Calculated properties

Crystal & Symmetry & Case & Theory & Remark & Result \\
\hline
the gas-phase dissociative ionization e⁻ + AuCl(PH3) → AuCl + PH3⁺ + 2 e⁻ & - & - & CCSD(T)//ωB97X-D3(BJ) & not checked against measurements & 0 K thermochemical threshold energy 12.22 eV \\
isolated neutral Zr–Ag atom pair & - & lowest electronic state found, classical scattering, repulsive part of the potential, Zr projectile on a stationary Ag target, lab-frame energy & scalar-relativistic r2SCAN & not checked against measurements & stopping cross section due to elastic nuclear collisions at 185 eV 439 eV Å²; stopping cross section due to elastic nuclear collisions at 554 eV 850 eV Å²; stopping cross section due to elastic nuclear collisions at 1846 eV 1640 eV Å²; stopping cross section due to elastic nuclear collisions at 5537 eV 2630 eV Å² \\
HNiPr2 adsorbed on α-cristobalite SiO2(101) with 4.9 single silanols per nm² & - & coverage 0.61 per nm², intact & HSE06-D3//r2SCAN+rVV10 & the same calculation in r2SCAN+rVV10 missed its lab check & adsorption energy, negative when adsorption is favourable -1.02 eV \\
polar orthorhombic (Pca21) ZrO2 with Y on 3.12% of the cation sites and Nb on 3.12% of the cation sites & - & stress-free, one quasi-random Zr30YNbO64 cell, uniform polarization reversal with the polar and spacer layers swapping roles & HSE06 on r2SCAN+rVV10 geometries & the band's highest image may be no saddle; another path to the same state is lower & calculated electronic band gap (at the transition state) 5.22 eV \\
gas-phase dissociation GaMe2(OAc) → GaMe2 + OAc & - & - & PBE0-D3(BJ)//ωB97X-D3(BJ) & not checked against measurements & D_0 4.79 eV \\
originally adsorbate-free NiSi(010) (space group setting Pnma, shortest cell edge b) after an uptake of 3.5 Cl atoms/nm² & - & 1.13 nm² slab cell & r2SCAN+rVV10 & the starting surface has a lower form & n$_{bb}$,broken per simulation cell 0.0 \\
amorphous InGaZnO$_4$ & - & O atom (bonded to 1 In, 1 Ga and 2 Zn at 1.85 to 2.17 Å), sample 2, generated by quenching, no defect introduced & r2SCAN with semicore states & such values missed their lab check; a learned potential made the glass & C_Q (e²qQ/h) of ¹⁷O -1.96 MHz \\
cubic Pt$_3$In$_7$ & Im$\bar{3}$m & r2SCAN-relaxed structure & PBEsol & - & ρ₀ × λ, isotropic constant electron mean free path 20.5 ×10⁻¹⁶ Ω m² \\
bare platinum(111) & - & reaction HfCp2Cl2 → Hf(C5H5)2Cl* + Cl* (HfCp2Cl2 = dichlorobis(cyclopentadienyl)hafnium), cell footprint 1.07 nm², gas pressure set to 10 Pa & transition-state theory on optB88-vdW//r2SCAN+rVV10 & r2SCAN+rVV10 missed its lab check on sticking probabilities; a lower, reacted state exists; its electronic state is in doubt; the product can fall back, so it assumes a further step that takes 1 s; the saddle covers only part of the step; the saddle may be that of another motion & log10(net TOF / s⁻¹) at 150 °C, without competing reactions -2.4; log10(net TOF / s⁻¹) at 250 °C, without competing reactions -3.9; log10(net TOF / s⁻¹) at 350 °C, without competing reactions -5.4; log10(net TOF / s⁻¹) at 450 °C, without competing reactions -6.6 \\
a-CaMgSi$_2$O$_6$ & - & reaction Ca-O + H2O → Ca-OH + H-O of one molecule with one Ca-O bond, at one 2.45 Å bond picked for a low transition state and for a low product, with the attacked Ca bonded to 5 O, and the leaving O to 1 Si, 1 Mg and 1 Ca at angles of 98° and 137° to the bond & transition-state theory on r2SCAN+rVV10 & not checked against measurements; a learned potential made the glass; other bonds change too; rough, as the saddle's unstable mode wasn't resolved; no tunnelling or back reaction & log10 prefactor (s⁻¹, incl. ZPE term, 25 °C) 13.1; log10 prefactor (s⁻¹, incl. ZPE term, 400 °C) 12.9; log10 prefactor (s⁻¹, incl. ZPE term, 900 °C) 12.9 \\
clean Si$_{0.5}$Ge$_{0.5}$(001)-(2×1) surface, pseudomorphically strained to Si (−2.0% strain) & - & reaction GeH4(g) → GeH3* + H* (dissociative adsorption) at the two atoms of one dimer (bare Si and bare Si), in-plane supercell area 2.36 nm² & transition-state theory on rev-vdW-DF2//r2SCAN+rVV10 & r2SCAN+rVV10 missed its lab check on barriers; one random arrangement of the alloy & log10 r (r in s⁻¹ per free site), from the gas phase at 1 Torr and 400 °C 1.7; log10 r (r in s⁻¹ per free site), from the gas phase at 1 Torr and 600 °C 2.0; log10 r (r in s⁻¹ per free site), from the gas phase at 1 Torr and 800 °C 2.3; log10 r (r in s⁻¹ per free site), from the gas phase at 1 Torr and 1000 °C 2.5; log10 k$_{ads}$→TS (k in s⁻¹) at 400 °C 8.4; log10 k$_{ads}$→TS (k in s⁻¹) at 600 °C 9.3 \\
bond scission of adsorbed CH$_3$NC that gives CH$_2$NC* and H* on iridium (111) & - & - & rev-vdW-DF2 & this method missed its lab check & transition-state energy relative to the adsorbed reactant 0.76 eV \\
tungstenite (WS$_2$) & P6$_3$/mmc & complex of a W-site vacancy and C at the S position (V$_\text{W}$–C$_\text{S}$), 2H polytype, experimental lattice constants, charge state 0 & r2SCAN & - & Q_S (Bader, single atom at r = 1.5 Å from the defect centre) -0.19 e; Q_S (Bader, single atom at r = 2.2 Å from the defect centre) -0.68 e; net Bader charge of one sulfur atom located 2.5 Å from the center of the defect, for the lower-valued of 2 kinds of site there -0.65 e; q$_{Bader}$(S) for one atom 2.5 Å from the defect center (higher of 2 distinct values at this distance) -0.22 e; Q_S (Bader, single atom at r = 2.8 Å from the defect centre) -0.21 e; ⟨q$_{Bader}$⟩ over 2 W atoms at 3.0 Å from the defect centre 1.27 e \\
single Co atom adsorbed on a pseudomorphic Cu single layer on Co(0001) & - & - & RPBE & the added element's arrangement is assumed & shortest interatomic distance to Cu at the top of the lowest hopping barrier 2.36 angstrom; h$_{TS}$ of the easiest hop (zero at the clean surface's outermost atom) 1.87 angstrom; Bader charge at the saddle point of the lowest-barrier hop 0.19 e; abs(m$_s$) of the adatom from Hirshfeld partitioning, saddle point of the lowest-barrier hop 2.12 μ_B \\
monoclinic (P21/c) ZrO2 with Al on 6.25% of the cation sites and F on 3.12% of the anion sites & - & stress-free, one quasi-random Zr30Al2O62F2 cell & LDA & not checked against measurements & min(a$_{pc}$, b$_{pc}$, c$_{pc}$) 5.076 angstrom; middle pseudocubic lattice parameter 5.132 angstrom; long-axis lattice parameter of the pseudocubic cell 5.258 angstrom \\
tetragonal Al$_3$Zr & I4/mmm & Al-site vacancy (V$_\text{Al}$), Al 4e site, D0_23 structure & RPBE + defect scattering theory & not checked against measurements & direction-averaged residual resistivity per atomic percent in the dilute limit 19.5 μΩ cm per at.% \\